Simulation summary

r²SCAN+D3(BJ) run on monoclinic C8H5NiS5 [P2_1, #4], pressure: 1.5 GPa (remark: without LO-TO splitting) finished: ω_max(Γ) = 3267 1/cm
PET-OMat-S (machine-learned potential) run on orthorhombic Ge2Si2C [Imm2, #44], biaxially strained by -1.2% in the (100) plane finished: V/N = 17.0 Å^3/atom
DFT-PBEsol run on rhombohedral Mn2PdNiSb2 [R3m, #160], biaxially strained by +1% in the (0001) plane finished: (0001) out-of-plane strain = -0.967 %
WC+SOC run on trigonal Pd2In3 [P-3m1, #164], biaxially strained by -2.4% in the (0001) plane finished: calculated band gap = 0.00 eV